DFT results

ZrB2 (P6/mmm), vacancy-assisted Zn migration, on Zr's site, paired with a vacancy of Zr by optB86b-vdW on r2SCAN geometries (remark: not checked against measurements; may not be converged with the cell's size) → vacancy–solute binding energy, positive for attraction -0.14 eV
Ti3SiC2 (P63/mmc), vacancy-assisted Fe migration, on Si's site, paired with a vacancy of Si by RPBE on r2SCAN geometries (remark: the same calculation in r2SCAN missed its lab check; a lower path may be missing) → activation energy of diffusion at a fixed vacancy concentration 0.81 eV
θ-Al2O3 (C2/m), Ga–F complex (GaAl–FO), in its lowest form at each charge by r2SCAN (remark: the pair may not be bound; not checked against measurements) → relaxation volume of the defect with charge +1, electron chemical potential at the VBM 3.5 Å^3, relaxation volume at charge +1, Fermi level at the bottom of the conduction band 10.7 Å^3, ∂E^f/∂ε_biax, (001) plane, tensile ε > 0, q = +1, EF = VBM -65 meV/%, dE^f/dε under [100] uniaxial tension, charge state +1, EF = EV -8 meV/%
Ru(CH2CHCHCH2)(CO)3(ads) → Ru(CH2CHCHCH)(CO)3(ads) + H(ads) on Ru(0001) at a CH2CHCHCH2 precoverage of 1.9 nm⁻², 1.59 nm² cell by harmonic transition-state theory on RPBE//rev-vdW-DF2 (remark: may be too fast, as any rise to the separated fragments isn't counted) → log10 of the probability of reaction per impinging gas molecule at 300 °C, provided the layer does not block it -0.2